Calculated properties

formula & system & theory & remark & doping-induced shift of the lowest level of the split conduction band edge [eV] & CB-edge spectral weight in the lowest split level [%] & shift of the second-lowest split CBM level upon doping [eV] & unfolding weight of the second CBM sublevel in order of increasing energy [%] \\
\hline
F-43m GaAs with [Sn_As] = 1.4×10²¹ cm⁻³ (6.25% of As sites) & periodic charge-neutral doping, pristine r2SCAN lattice constants, SOC not included & LAK on r²SCAN geometries & not checked against measurements & 0.153 & 86 & 0.798 & 8 \\
heavily doped AlSb (F-43m) with 1.56% substitution of Sb by Se ([Se] = 2.7×10²⁰ cm⁻³) & non-SOC calculation, ordered array of charge-neutral dopants, undoped r2SCAN+rVV10 cell parameters & TASK on r²SCAN geometries & not checked against measurements; its carriers are neither clearly free nor bound; the conduction band edge is ill-defined & -0.107 & 54 & 0.071 & 44 \\